Q: What does DFT-HSE06 give for a Ge substitutional on Si in SrSiO3 [#33] (1 of 8 replaced)?
A: The a-axis lattice constant is 6.499 angstrom, the lattice parameter b is 11.31 angstrom, the c is 4.711 angstrom, the mean dopant–neighbour distance over the 4 closest atoms is 1.746 angstrom and the volume change per atom is 0.897 %.

Q: What does DFT-PBEsol give for an As substitutional on Mn in intermetallic Mn3Pt [#221] (1 of 24 replaced) (remark: doubtful)?
A: The a-axis lattice constant is 3.663 angstrom, the mean dopant–neighbour distance over the 12 closest atoms is 2.635 angstrom and the volume change per atom is 6.001 %.

Task: estimate the DFT-PBEsol result for Fe2Pt2Pd5 [C2/m].
Answer: a-axis lattice constant 8.631 angstrom, lattice parameter b 3.789 angstrom, c 8.182 angstrom, crystal density 13.49 g cm⁻³, average nearest-neighbor distance 2.669 angstrom and interaxial angle β in the conventional cell 108.0 deg

Task: estimate the DFT-r2SCAN result for Bi substituting for Sn in Ba2Zn2GeSn [P-6m2] (1 in 4).
Answer: a-axis lattice constant 4.566 angstrom, c 9.927 angstrom, mean dopant–neighbour distance over the 3 closest atoms 2.748 angstrom and volume change per atom 0.476 %

Task: estimate the DFT-r2SCAN result for Ti4CuAl3 [R3m].
Answer: a-axis lattice constant 2.867 angstrom, c 54.03 angstrom, crystal density 4.352 g cm⁻³, average nearest-neighbor distance 2.759 angstrom and separation of the closest pair of atoms 2.615 angstrom

Task: estimate the DFT-r2SCAN result for a Fe substitutional on Cr in vanadium chromium aluminum boride VCr2AlB4 [#47] (1 of 8 replaced).
Answer: a-axis lattice constant 2.937 angstrom, lattice parameter b 2.930 angstrom, c 8.053 angstrom, mean dopant–neighbour distance over the 6 closest atoms 2.160 angstrom and volume change per atom -0.537 %

Task: estimate the DFT-r2SCAN result for an As substitutional on P in palladium phosphide PdP3 [#204] (1 of 24 replaced).
Answer: a-axis lattice constant 8.203 angstrom, mean dopant–neighbour distance over the 4 closest atoms 2.418 angstrom and volume change per atom 0.860 %

Task: estimate the DFT-r2SCAN result for a Lu substitutional on Y (site 2 of 2) in strontium yttrium selenide SrY4Se5 [#166] (dopant: Lu, 6.25%).
Answer: a-axis lattice constant 4.135 angstrom, c 50.51 angstrom, mean dopant–neighbour distance over the 6 closest atoms 2.841 angstrom and volume change per atom -0.418 %

Task: estimate the DFT-r2SCAN result for a Se substitutional on S (site 1 of 2) in scandium sulfide Sc4S3 [#65] (1 of 12 replaced).
Answer: a-axis lattice constant 7.250 angstrom, lattice parameter b 10.22 angstrom, c 3.650 angstrom, mean dopant–neighbour distance over the 6 closest atoms 2.676 angstrom and volume change per atom 0.844 %

Task: estimate the DFT-r2SCAN result for the lithium barium tantalum oxide LiBa4Ta3O12 [#229].
Answer: a-axis lattice constant 8.217 angstrom

Q: What does DFT-HSE06 give for the cesium potassium indium chloride CsK2InCl6 [#146]?
A: The a-axis lattice constant is 7.744 angstrom and the c is 20.38 angstrom.

Task: estimate the DFT-r2SCAN result for intermetallic AuAg [#187].
Answer: a-axis lattice constant 2.890 angstrom, c 4.817 angstrom, crystal density 14.53 g cm⁻³, average nearest-neighbor distance 2.890 angstrom and separation of the closest pair of atoms 2.890 angstrom